Simulation summary

| formula | symmetry | system | functional | remark | substitution energy E_sub [eV] |
|---|---|---|---|---|---|
| tetragonal lanthanum magnesium silicide (LaMg4Si3) | P4/mmm | silicon-site bismuth (8-fold site), 1 in 12 | PBE+D3(BJ) | doubtful: it includes the strain energy of another functional's geometry | 0.45 |
| PbCdTe2 | R-3m | Bi substituting for Te, 1 in 14 | PET-OMat-S (machine-learned potential) | - | 1.28 |
| monoclinic zirconium titanium platinum silicide (Zr3TiPt4Si4) | Pm | platinum-site nickel (site 4 of 4), 1 in 8 | SevenNet-0 (machine-learned potential) | - | 0.62 |
| hexagonal zirconium molybdenum nitride (ZrMoN2) | P-6m2 | nitrogen-site oxygen, 1 in 18 | r2SCAN+D3(BJ) | - | -1.01 |
| tetragonal Al2SbAs | P-4m2 | arsenic-site tin, 1 in 8 | r²SCAN | doubtful: it includes the strain energy of another functional's geometry | 2.06 |
| trigonal cadmium zinc selenide (Cd3ZnSe4) | P3m1 | cadmium-site indium (site 1 of 3), 1 in 12 | GGA-PBEsol | - | 0.78 |
| monoclinic hafnium tantalum niobium carbide (Hf2Ta3NbC6) | P2/m | tantalum-site lead (site 1 of 2), 1 in 6 | GGA-PBEsol | - | 7.53 |
| trigonal beryllium zinc oxide (BeZnO2) | P3m1 | beryllium-site copper, 1 in 9 | PBE+D3(BJ) | doubtful: it includes the strain energy of another functional's geometry | 4.57 |
| trigonal lead bismuth telluride (Pb2Bi2Te5) | P-3m1 | lead-site indium, 1 in 8 | rVV10 | - | 0.20 |
| tetragonal FeAu7 intermetallic | I4/mmm | iron-site copper, 1 in 4 | PET-OMat-S (machine-learned potential) | doubtful | -0.85 |
| rhombohedral barium lanthanum ruthenium oxide (Ba2LaRuO6) | R-3 | lanthanum-site hafnium, 1 in 4 | PET-OMat-S (machine-learned potential) | - | -1.02 |
| 6H-SiC | P63mc | silicon-site gallium (site 3 of 3), 1 in 24 | PET-OMAD-S+D3(BJ) (machine-learned potential) | - | 2.35 |
| Mg3ZnO4 | C2/m | Au substituting for Zn, 1 in 4 | r²SCAN | - | 5.23 |
| rhombohedral zirconium titanium nitride (ZrTiN2) | R-3m | titanium-site hafnium, 1 in 7 | GGA-PBE | - | -0.10 |
| Ba2ZnTeO6 | I4/mmm | K substituting for Ba, 1 in 6 | GGA-PBEsol | - | 4.49 |
| HfZrS3Se | P3m1 | P substituting for S (site 1 of 3), 1 in 12 | DFT-LDA | doubtful: it includes the strain energy of another functional's geometry | 2.53 |
| rhombohedral Al2PAs | R3m | aluminum-site tin (next to 3 As and 1 P), 1 in 14 | GGA-PBE | doubtful: it includes the strain energy of another functional's geometry | 2.01 |
| hexagonal indium gallium selenide (InGaSe2) | P63mc | gallium-site tin, under -1.5% of biaxial strain in the (0001) plane, 1 in 8 | SevenNet-l3i5+D3(BJ) (machine-learned potential) | - | 0.38 |
| Mo2SeTe3 | P3m1 | As substituting for Se, 1 in 4 | r2SCAN+D3(BJ) | - | 1.18 |
| rhombohedral gallium aluminum oxide (GaAl3O6) | R3 | gallium-site mercury, 1 in 4 | PET-OMat-S+D3(BJ) (machine-learned potential) | - | 6.20 |
| rhombohedral Ge7Si5 | R3 | silicon-site aluminum (site 1 of 5), 1 in 10 | r²SCAN | - | 0.45 |
| orthorhombic hafnium titanium nitride (HfTi3N2) | Amm2 | nitrogen-site arsenic (next to 1 Hf and 5 Ti), 1 in 8 | MACE-MPA-0 (machine-learned potential) | - | 3.86 |
| rhombohedral MgSiN2 | R-3m | magnesium-site lithium, 1 in 7 | SevenNet-l3i5 (machine-learned potential) | - | 0.84 |
| Ge7Si | P3m1 | B substituting for Si, 1 in 4 | GGA-PBE | doubtful: it includes the strain energy of another functional's geometry | 1.02 |
| hexagonal CdS | - | sulfur-site arsenic, 1 in 18 | GGA-PBE | doubtful | 2.30 |
| monoclinic indium gallium aluminum phosphide (In3Ga4AlP8) | Pm | gallium-site zinc (site 2 of 4), 1 in 8 | r2SCAN+D3(BJ) | doubtful: it includes the strain energy of another functional's geometry | 1.08 |
| hexagonal actinium nitride (AcN) | P63mc | actinium-site lanthanum, 1 in 18 | GGA-PBEsol | - | -0.39 |
| InGaSSe | Cm | Sb substituting for S, 1 in 9 | SevenNet-l3i5+D3(BJ) (machine-learned potential) | - | 1.56 |
| cubic Tc | Fm-3m | substitutional ruthenium, 1 in 27 | GGA-PBEsol | doubtful: it includes the strain energy of another functional's geometry | 0.06 |
| monoclinic gallium aluminum antimonide (Ga3AlSb4) | Pm | aluminum-site indium (site 1 of 2), 1 in 4 | PBE+D3(BJ) | doubtful: it includes the strain energy of another functional's geometry | 0.15 |
| hexagonal TiMoS2Se2 | P-6m2 | titanium-site indium, 1 in 4 | PET-OMat-S (machine-learned potential) | doubtful: it includes the strain energy of another functional's geometry | 3.49 |
| Li2MnCoP2 | P-4m2 | Zn substituting for Co, 1 in 8 | GGA-PBEsol | doubtful: it includes the strain energy of another functional's geometry | 1.38 |